DFT results

- Cl-substituted H:Si(100)-(2×1) (3.4 Cl/nm² replacing H, originally one H per dimer atom), recoil ejection of Cl from the surface, individual trajectory of chlorine recoiling perpendicularly outward from the very top of the slab, initial kinetic energy 5.028 eV, 1 Cl–Si bond to the surface, 0 K, 1.18 nm² cell: r2SCAN molecular dynamics atomic-sphere-projected spin magnetic moment of the chlorine at 10.18 fs into the trajectory 0.00 μB, atomic-sphere-projected spin magnetic moment of the chlorine at 22.56 fs into the trajectory 0.00 μB, atomic-sphere-projected spin magnetic moment of the chlorine at 37.96 fs into the trajectory 0.00 μB, atomic-sphere-projected spin magnetic moment of the chlorine at 55.56 fs into the trajectory 0.36 μB, atomic-sphere-projected spin magnetic moment of the chlorine at 79.76 fs into the trajectory 0.47 μB